compound & case & method & result \\
\hline
the reactant complex of the gas-phase oxygen transfer PtCl2(CO) + N2O → PtOCl2(CO) + N2 & singlet & ωB97X-D3(BJ) & entropy with respect to the infinitely separated reactants (298 K, 1 bar) -144.8 J/(mol K); overall charge on the first reactant's atoms by Hirshfeld (stockholder) partitioning -0.18 e \\
entrance-channel complex of the gas-phase BBr3 + SiH3 → BBr2 + SiH3Br abstraction & multiplicity = 2 & ωB97X-D3(BJ) & entropy with respect to the infinitely separated reactants (298 K, 1 bar) -149.2 J/(mol K); boron–silicon interatomic distance for the additional bond joining the reactants 2.18 Å; B-Si MBO (additional reactant–reactant bond) 0.57; overall charge on the first reactant's atoms by Hirshfeld (stockholder) partitioning -0.11 e; sum of atomic spin populations over the first reactant 0.65 \\
the reactant complex of the gas-phase reaction MoH2Cp2 + Si(OH)(NH2)3 → MoH2(OSi(NH2)3)Cp + CpH & singlet; second reactant: a molecular model of a silanol on nitride; surface modeled: silicon nitride & ωB97X-D3(BJ) & entropy with respect to the infinitely separated reactants (298 K, 1 bar) -170.6 J/(mol K); overall charge on the first reactant's atoms by Hirshfeld (stockholder) partitioning 0.06 e \\
reactant complex of the gas-phase reaction Mo(cyclo[CH2CHCHCHCHCHCH])(CO)2 + B(OH)(OSiH3)2 → MoH(cyclo[CH2CHCHCHCHCHCH])(OB(OSiH3)2)(CO)2 & singlet; second reactant: a molecular model of boron's hydroxyl; surface modeled: silica & ωB97X-D3(BJ) & entropy with respect to the infinitely separated reactants (298 K, 1 bar) -199.7 J/(mol K); molybdenum–silicon interatomic distance for the additional bond joining the reactants 2.48 Å; Mo-Si MBO (additional reactant–reactant bond) 0.71; molybdenum–hydrogen interatomic distance for the additional bond joining the reactants 1.73 Å; Mo-H MBO (additional reactant–reactant bond) 0.54; overall charge on the first reactant's atoms by Hirshfeld (stockholder) partitioning 0.23 e \\
the reactant complex of the gas-phase abstraction CuI + SiH3 → Cu + SiH3I & doublet & ωB97X-D3(BJ) & entropy with respect to the infinitely separated reactants (298 K, 1 bar) -119.5 J/(mol K); copper–silicon interatomic distance for the additional bond joining the reactants 2.31 Å; Cu-Si MBO (additional reactant–reactant bond) 0.77; overall charge on the first reactant's atoms by Hirshfeld (stockholder) partitioning 0.04 e; sum of atomic spin populations over the first reactant 0.59 \\
intermediate of the gas-phase reaction WCl5 + Si(OCH3)(OSiH3)3 → W(OSi(OSiH3)3)Cl4 + CH3Cl & doublet, whose only reacting bonds are the old W-Cl and the new W-O; second reactant: a molecular model of a methoxy group; surface modeled: silica & ωB97X-D3(BJ) & entropy with respect to the infinitely separated reactants (298 K, 1 bar) -177.4 J/(mol K); overall charge on the first reactant's atoms by Hirshfeld (stockholder) partitioning 0.13 e; sum of atomic spin populations over the first reactant 0.01 \\
pre-reaction adduct of MoO2Br2 and Si(NH2)(OSiH3)3 on the gas-phase pathway to MoO(NHSi(OSiH3)3)(OH)Br2 & singlet; second reactant: a molecular model of an amino group on oxide; surface modeled: silicon oxynitride & ωB97X-D3(BJ) & entropy with respect to the infinitely separated reactants (298 K, 1 bar) -241.6 J/(mol K); molybdenum–oxygen interatomic distance for the additional bond joining the reactants 2.45 Å; Mo-O MBO (additional reactant–reactant bond) 0.15; overall charge on the first reactant's atoms by Hirshfeld (stockholder) partitioning -0.14 e \\
Ga(C2H5)(CH3)2···Zn(C2H5)(CH3) product complex formed by gas-phase ligand exchange between Ga(CH3)3 and Zn(C2H5)2 & spin multiplicity 1 & ωB97X-D3(BJ) & entropy with respect to the infinitely separated reactants (298 K, 1 bar) -173.6 J/(mol K); overall charge on the first reactant's atoms by Hirshfeld (stockholder) partitioning -0.09 e \\
reactant complex for gas-phase oxidative addition of NH3 to Ru(CH2CHCHCH2)(CO)2 to give RuH(CH2CHCHCH2)(NH2)(CO)2 & spin multiplicity 1 & ωB97X-D3(BJ) & entropy with respect to the infinitely separated reactants (298 K, 1 bar) -146.9 J/(mol K); overall charge on the first reactant's atoms by Hirshfeld (stockholder) partitioning -0.22 e \\
reactant-side complex on the gas-phase abstraction pathway from AlH(CH3)2 + O to Al(CH3)2 + OH & total spin 1 & ωB97X-D3(BJ) & entropy with respect to the infinitely separated reactants (298 K, 1 bar) -100.4 J/(mol K); aluminum–oxygen interatomic distance for the additional bond joining the reactants 1.75 Å; Al-O MBO (additional reactant–reactant bond) 1.08; overall charge on the first reactant's atoms by Hirshfeld (stockholder) partitioning 0.30 e; sum of atomic spin populations over the first reactant 1.03 \\
reactant complex of the gas-phase abstraction Cu(iPr-amd) + Cl → Cu(CH3CH(CH3)NC(CH3)NC(CH3)CH3) + HCl & doublet; iPr-amd: N,N'-diisopropylacetamidinate & ωB97X-D3(BJ) & entropy with respect to the infinitely separated reactants (298 K, 1 bar) -118.2 J/(mol K); copper–chlorine interatomic distance for the additional bond joining the reactants 2.12 Å; Cu-Cl MBO (additional reactant–reactant bond) 0.99; overall charge on the first reactant's atoms by Hirshfeld (stockholder) partitioning 0.44 e; sum of atomic spin populations over the first reactant 0.93 \\
entrance-channel complex of the gas-phase TiCl4 + SiH3 → TiCl3 + SiH3Cl abstraction & multiplicity = 2 & ωB97X-D3(BJ) & entropy with respect to the infinitely separated reactants (298 K, 1 bar) -94.9 J/(mol K); overall charge on the first reactant's atoms by Hirshfeld (stockholder) partitioning 0.03 e; sum of atomic spin populations over the first reactant 0.02 \\
gas-phase adduct of AlCl3 with SiH2Cl2 preceding the silylation step that forms Al(SiHCl2)Cl2 and HCl & spin multiplicity 1 & ωB97X-D3(BJ) & entropy with respect to the infinitely separated reactants (298 K, 1 bar) -147.2 J/(mol K); aluminum–chlorine interatomic distance for the additional bond joining the reactants 2.42 Å; Al-Cl MBO (additional reactant–reactant bond) 0.47; overall charge on the first reactant's atoms by Hirshfeld (stockholder) partitioning -0.24 e \\
reactant complex of the gas-phase abstraction Ir(MeCp)(cod) + H → Ir(cyclo[C(CH2)CHCHCHCH])(cod) + H2 & doublet; cod: 1,5-cyclooctadiene & ωB97X-D3(BJ) & entropy with respect to the infinitely separated reactants (298 K, 1 bar) -62.5 J/(mol K); overall charge on the first reactant's atoms by Hirshfeld (stockholder) partitioning -0.02 e; sum of atomic spin populations over the first reactant 0.03 \\
the product complex of the gas-phase silylation Rh(CH2CHCH2)(CO)2 + SiH4 → Rh(SiH3)(CO)2 + CH3CHCH2 & singlet & ωB97X-D3(BJ) & entropy with respect to the infinitely separated reactants (298 K, 1 bar) -112.5 J/(mol K); d(C–Si) of the shorter extra bond linking the two reactants 2.82 Å; Mayer BO (C-Si, shorter additional reactant–reactant bond) 0.15; r(C-Si) for the longer additional inter-reactant bond 2.87 Å; Mayer bond order of the longer additional C-Si bond between the two reactants 0.15; overall charge on the first reactant's atoms by Hirshfeld (stockholder) partitioning 0.11 e \\
reactant complex of the gas-phase oxidative addition Ir(C2H4)Cp + HCl → IrH(C2H4)CpCl & spin multiplicity 1 & ωB97X-D3(BJ) & entropy with respect to the infinitely separated reactants (298 K, 1 bar) -137.7 J/(mol K); overall charge on the first reactant's atoms by Hirshfeld (stockholder) partitioning -0.21 e \\
the reactant complex of the gas-phase oxidative addition IrCl(CO)2 + HCl → IrHCl2(CO)2 & singlet & ωB97X-D3(BJ) & entropy with respect to the infinitely separated reactants (298 K, 1 bar) -147.9 J/(mol K); chlorine–hydrogen interatomic distance for the additional bond joining the reactants 2.07 Å; Cl-H MBO (additional reactant–reactant bond) 0.15; overall charge on the first reactant's atoms by Hirshfeld (stockholder) partitioning -0.18 e \\
intermediate in the gas-phase ligand metathesis MoI4 + AlCl3 → MoClI3 + AlCl2I & multiplicity = 3, bonds present: both old and new & ωB97X-D3(BJ) & entropy with respect to the infinitely separated reactants (298 K, 1 bar) -158.3 J/(mol K); overall charge on the first reactant's atoms by Hirshfeld (stockholder) partitioning 0.18 e; sum of atomic spin populations over the first reactant 1.94 \\
intermediate of the gas-phase ligand exchange Ni(tmeda)Cl2 + AlH(CH3)2 → NiH(tmeda)Cl + Al(CH3)2Cl & triplet, with both the old and the new bonds; tmeda: tetramethylethylenediamine & ωB97X-D3(BJ) & entropy with respect to the infinitely separated reactants (298 K, 1 bar) -185.9 J/(mol K); nickel–aluminum interatomic distance for the additional bond joining the reactants 2.75 Å; Ni-Al MBO (additional reactant–reactant bond) 0.19; overall charge on the first reactant's atoms by Hirshfeld (stockholder) partitioning 0.16 e; sum of atomic spin populations over the first reactant 1.93 \\
reactant complex of the gas-phase ligand exchange Ir(MeCp)(chd) + AlH3 → IrH(chd) + AlH2(MeCp) & singlet; chd: 1,3-cyclohexadiene & ωB97X-D3(BJ) & entropy with respect to the infinitely separated reactants (298 K, 1 bar) -157.7 J/(mol K); iridium–aluminum interatomic distance for the additional bond joining the reactants 2.79 Å; Ir-Al MBO (additional reactant–reactant bond) 0.35; overall charge on the first reactant's atoms by Hirshfeld (stockholder) partitioning 0.37 e \\
the product complex of the gas-phase abstraction HfF4 + H → HfF3 + HF & doublet & ωB97X-D3(BJ) & entropy with respect to the infinitely separated reactants (298 K, 1 bar) -60.2 J/(mol K); overall charge on the first reactant's atoms by Hirshfeld (stockholder) partitioning -0.21 e; sum of atomic spin populations over the first reactant 1.00 \\
product complex of the gas-phase silylation IrCp(CO)2 + SiH4 → Ir(SiH3)(CO)2 + CpH & spin multiplicity 1 & ωB97X-D3(BJ) & entropy with respect to the infinitely separated reactants (298 K, 1 bar) -147.5 J/(mol K); overall charge on the first reactant's atoms by Hirshfeld (stockholder) partitioning 0.09 e \\
reactant complex of the gas-phase ligand exchange SiHCl3 + Al(N(CH3)2)3 → SiHCl2N(CH3)2 + Al(N(CH3)2)2Cl & spin multiplicity 1 & ωB97X-D3(BJ) & entropy with respect to the infinitely separated reactants (298 K, 1 bar) -182.0 J/(mol K); silicon–aluminum interatomic distance for the additional bond joining the reactants 2.71 Å; Si-Al MBO (additional reactant–reactant bond) 0.18; hydrogen–aluminum interatomic distance for the additional bond joining the reactants 1.69 Å; H-Al MBO (additional reactant–reactant bond) 0.51; overall charge on the first reactant's atoms by Hirshfeld (stockholder) partitioning -0.14 e \\
the reactant complex of the gas-phase oxidative addition Mo(CO)5 + HCl → MoHCl(CO)5 & singlet & ωB97X-D3(BJ) & entropy with respect to the infinitely separated reactants (298 K, 1 bar) -109.7 J/(mol K); overall charge on the first reactant's atoms by Hirshfeld (stockholder) partitioning -0.19 e \\
the reactant complex of the gas-phase abstraction Ti(CH3)Cl3 + H → Ti(CH3)Cl2 + HCl & doublet & ωB97X-D3(BJ) & entropy with respect to the infinitely separated reactants (298 K, 1 bar) -70.5 J/(mol K); overall charge on the first reactant's atoms by Hirshfeld (stockholder) partitioning -0.04 e; sum of atomic spin populations over the first reactant 0.08 \\
intermediate of the gas-phase ligand exchange Sc(MeCp)3 + AlH3 → ScH(MeCp)2 + AlH2(MeCp) & S = 0, new bonds formed and old bonds not yet broken & ωB97X-D3(BJ) & entropy with respect to the infinitely separated reactants (298 K, 1 bar) -154.7 J/(mol K); scandium–aluminum interatomic distance for the additional bond joining the reactants 3.32 Å; Sc-Al MBO (additional reactant–reactant bond) 0.23; overall charge on the first reactant's atoms by Hirshfeld (stockholder) partitioning 0.20 e \\
product complex of the gas-phase ligand exchange TaF5 + Al(N(CH3)2)3 → Ta(N(CH3)2)F4 + Al(N(CH3)2)2F & spin multiplicity 1 & ωB97X-D3(BJ) & entropy with respect to the infinitely separated reactants (298 K, 1 bar) -201.8 J/(mol K); tantalum–nitrogen interatomic distance for the additional bond joining the reactants 2.19 Å; Ta-N MBO (additional reactant–reactant bond) 0.67; overall charge on the first reactant's atoms by Hirshfeld (stockholder) partitioning -0.26 e \\
TaHCl4···AlH2Cl product complex formed by gas-phase ligand exchange between TaCl5 and AlH3 & spin multiplicity 1 & ωB97X-D3(BJ) & entropy with respect to the infinitely separated reactants (298 K, 1 bar) -133.4 J/(mol K); tantalum–aluminum interatomic distance for the additional bond joining the reactants 2.96 Å; Ta-Al MBO (additional reactant–reactant bond) 0.26; tantalum–hydrogen interatomic distance for the additional bond joining the reactants 1.88 Å; Ta-H MBO (additional reactant–reactant bond) 0.51; chlorine–aluminum interatomic distance for the additional bond joining the reactants 2.25 Å \\
GeCl3CH2CH3···Zn(C2H5)Cl product complex formed by gas-phase ligand exchange between GeCl4 and Zn(C2H5)2 & spin multiplicity 1 & ωB97X-D3(BJ) & entropy with respect to the infinitely separated reactants (298 K, 1 bar) -153.3 J/(mol K); overall charge on the first reactant's atoms by Hirshfeld (stockholder) partitioning -0.23 e \\
entrance-channel complex of the protolysis TiF4(g) + HN(CH3)2(g) → Ti(N(CH3)2)F3(g) + HF(g) & spin multiplicity 1 & ωB97X-D3(BJ) & entropy with respect to the infinitely separated reactants (298 K, 1 bar) -157.3 J/(mol K); overall charge on the first reactant's atoms by Hirshfeld (stockholder) partitioning -0.27 e \\
the reactant complex of the gas-phase protolysis MoO2F2 + HCOOH → MoO2(HCOO)F + HF & singlet & ωB97X-D3(BJ) & entropy with respect to the infinitely separated reactants (298 K, 1 bar) -164.9 J/(mol K); overall charge on the first reactant's atoms by Hirshfeld (stockholder) partitioning -0.16 e \\
reactant-side complex (Al(CH3)3 + SiCl(OSiH3)3 → Al(CH3)2Cl + Si(CH3)(OSiH3)3, gas phase) & singlet; second reactant: a molecular model of a chloride; surface modeled: silica & ωB97X-D3(BJ) & entropy with respect to the infinitely separated reactants (298 K, 1 bar) -216.6 J/(mol K); aluminum–oxygen interatomic distance for the additional bond joining the reactants 2.06 Å; Al-O MBO (additional reactant–reactant bond) 0.33; overall charge on the first reactant's atoms by Hirshfeld (stockholder) partitioning -0.20 e \\